DFT results

When ZrCp(NMe2)3 adsorbed on Ru(0001), with a quarter layer of O in hcp hollows (2×2) (coverage 0.99 per nm², intact) is calculated with r2SCAN+rVV10, the Bader charge on the adsorbate (net, positive for electron loss) is 0.36 e and the ΔΦ_ads is -1.51 eV.